Q: What does rev-vdW-DF2 give for the In_{Cd} defect (site 1 of 2) in ordered Cd0.5Zn0.5Se0.75Te0.25 (R3m) (1 out of 8) (remark: doubtful: it includes the strain energy of another functional's geometry)?
A: The substitution energy is 0.72 eV.

Q: What does PBEsol give for Mg substituting for As in Cu3AsSe4 (I-42m) (1 in 4)?
A: The substitution energy is -1.70 eV.

Task: estimate the PET-OMat-S (machine-learned potential) result for the Zn_{Fe} defect (next to 4 Fe and 8 Mn) in Fe3Mn5 (Cmmm) (1 out of 12).
Answer: substitution energy 0.70 eV

Q: What does r2SCAN+rVV10 give for the Al_{Pt} defect in HfPtSi (Pnma) (1 out of 8) (remark: doubtful: it includes the strain energy of another functional's geometry)?
A: The substitution energy is 2.08 eV.

Task: estimate the r2SCAN+SOC result for Ge substituting for C in HfZrCS (P-6m2) (1 in 8).
Answer: substitution energy 2.73 eV

Q: What does HSE06 give for the Fe_{Ga} defect (site 2 of 3) in AlAs5BGa3 (Cm) (1 out of 15) (remark: doubtful: it includes the strain energy of another functional's geometry)?
A: The substitution energy is 1.37 eV.

Q: What does LDA give for the Si_{P} defect in Al2BiP (I-42d) (1 out of 8) (remark: doubtful: it includes the strain energy of another functional's geometry)?
A: The substitution energy is 1.88 eV.

Task: estimate the r2SCAN+rVV10 result for P substituting for S (site 5 of 5) in MgZn7S5Se3 (P3m1) (1 in 15) (remark: doubtful: it includes the strain energy of another functional's geometry).
Answer: substitution energy 2.96 eV